amorphous-phase InGaZnO4, O atom (bonded to 1 In, 1 Ga and 1 Zn; 2.81 Å from the defect) at interstitial H (charge -1; as a hydroxyl; nearest metals Zn at 2.5 Å, Zn at 2.5 Å, Ga at 2.7 Å, In at 2.9 Å and Ga at 3.0 Å); DFT-r2SCAN (remark: such values missed their lab check; a learned potential made the glass; it may ionize in a larger cell; metals trap two of the electrons, and in HSE06 such forms are almost never as stable as charge +1); ¹⁷O quadrupolar coupling constant C_Q: 4.73 MHz; quadrupolar asymmetry parameter ηQ: 0.73